compound  space group  system  functional  remark  result
W-Cr compound W3Cr5  P4/mmm  -  HISS+SOC  -  calculated band-gap energy 0.0 eV
La-Zn-In compound La3ZnIn2  P4/mmm  -  HSE06  without LO-TO splitting  highest Γ-point phonon frequency 116 cm^-1
Al3BNP3  Cm  -  LAK  doubtful: it includes the strain energy of another functional's geometry  E_f -0.5 eV atom⁻¹
MnIr3  P4/mmm  +1.5% biaxial strain in the (110) plane  PBEsol+DMFT  not the ground state  calculated band-gap energy 0.0 eV
Hf-Ti-Co-W compound HfTiCo2W2  Imm2  -  PBEsol  -  E_f -0.1 eV atom⁻¹
Lu2BiAsO8  C2  +1.2% biaxial strain in the (001) plane  HSE06  doubtful: the cells may differ in a second way, such as a distortion that only some of them made, so their differences needn't come from the stated change  calculated direct band gap 3.065 eV
HfTi2SiO8  Cmm2  at 6 GPa  HSE06  -  lattice parameter a 6.336 angstrom; b-axis lattice constant 6.398 angstrom; unit-cell parameter c 5.893 angstrom; mass density 5.982 g/cc; average nearest-neighbor distance ⟨dNN⟩ 1.853 angstrom; shortest Ti nearest-neighbour distance 1.903 angstrom
LiHfIrGe  F-43m  on the lattice of LiHfIrSi  r2SCAN  doubtful: two programs disagree under PBEsol  calculated band-gap energy 1.8 eV